compound & space group & case & functional & remark & work function Φ [eV] \\
\hline
ZrSiC2(11-20) surface & R3m & 4.9 Å thick film & LDA & - & 3.84 \\
NbW(100) surface & Cmmm & 9.6 Å thick film & PBE & - & 3.79 \\
Fe2SeTe & Pmmn & (100) surface, 7.8 Å film & PBEsol & - & 4.50 \\
Hf2GaSi(100) surface & Pmn21 & 7.4 Å thick film & r2SCAN & - & 4.07 \\
TiSnS4 & C2/m & atomically thin sheet, 2-layer & LDA & - & 6.53 \\
Sc2Ni2Sn(100) surface & P4/mbm & 10.5 Å thick film & PBEsol & - & 3.27 \\
ScSbSe2Te & R3m & sheet, 2 layers & PBE+D3(BJ) & doubtful & 6.07 \\
CoNiSi2 & Pmn21 & (100) surface, 4.7 Å film & PBE & - & 4.80 \\
MnP-type WP & Pnma & (100) surface, 11.4 Å film & r2SCAN & - & 5.00 \\
Ti2IrNiGe2 & Pmn21 & (100) surface, 7.7 Å film & PBEsol & - & 4.55 \\
hexagonal rhenium diboride(10-10) surface & - & 10.0 Å thick film & PBEsol & - & 4.86 \\
Pd2As & P-62m & (10-10) surface, 11.6 Å film & r2SCAN & - & 4.82 \\
ZrPtGe2(100) surface & Pmn21 & 6.1 Å thick film & LDA & - & 4.47 \\
TiCd(100) surface & P4/nmm & 7.2 Å thick film & PBEsol & - & 3.76 \\
L10 NiCu(110) surface & - & 3.5 Å thick film & LDA & - & 5.27 \\
ZrCuSiP(100) surface & P4/nmm & 3.6 Å thick film & LDA & - & 4.74 \\
SrLaBi(100) surface & I4/mmm & 7.3 Å thick film & PBE & - & 2.84 \\
Ca2CuO2Cl2 (calcium copper oxychloride) & I4/mmm & (100) facet, 3.8 Å thick film & PBE & - & 5.24 \\
TiTaNbC3 & I4mm & (110) surface, 8.9 Å film & PBE & - & 3.71 \\
FeCoP & Pnma & (001) surface, 12.9 Å film & PBEsol & - & 4.62 \\
CoPd(100) surface & Pmmn & 6.6 Å thick film & LDA & - & 4.55 \\
WPI & P63mc & atomically thin sheet, 1L & LDA & - & 3.34 \\
1T-titanium diselenide & - & atomically thin sheet, 2-layer & r2SCAN & - & 5.48 \\
NbMo(010) surface & Cmmm & 4.5 Å thick film & PBE & - & 4.19 \\